Zr2ZnN (Cmcm), (100) surface, 4.9 Å film / DFT (PBEsol) / work function: 3.35 eV